DFT results

* RbCuTe (space group #129), (100) surface plane, film thickness 7.1 Å: HSEsol calculated smallest direct gap 1.728 eV
* Nb2AsP (space group Imm2): SevenNet-0 (machine-learned potential) volume 17.2 Å³/atom
* CdBrI (space group #156), two-dimensional structure, 2L: PBE+D3(BJ) (remark: doubtful) electron affinity 4.29 eV
* MgZnSe2 (space group R-3m), (10-10) surface, 5.5 Å film: DFT-r2SCAN surface energy 0.43 J/m2
* Pd2SnGe (space group #31), (100) surface plane, film thickness 7.1 Å: DFT-PBEsol work function 4.44 eV
* MgSn2O5 (space group #63): DFT-r2SCAN (remark: doubtful: it includes the strain energy of another functional's geometry) energy of formation -2.17 eV/atom
* Sb2Se3 (space group #62), two-dimensional structure, 1L: PET-OMAD-S+D3(BJ) (machine-learned potential) energy of formation -0.05 eV/atom
* MnCoPdNi (space group #25), (110) surface plane, film thickness 4.2 Å: PET-OMat-S (machine-learned potential) surface energy 1.59 J/m2
* W2MoSi6 (space group #21), Mn_Mo, 1 out of 4: AM05 calculated gap between filled and empty levels 0.000 eV
* CdGePAs (space group #160), (11-20) surface plane, film thickness 6.2 Å: DFT-PBEsol surface energy 0.54 J/m2
* TiGeSi (space group #15), (001) surface plane, film thickness 8.7 Å: MACE-MPA-0 (machine-learned potential) surface energy 1.48 J/m2
* SnSi3 (space group #12), (100) surface plane, 6.6-Å-thick slab passivated with hydrogen: DFT-r2SCAN ionization energy 4.89 eV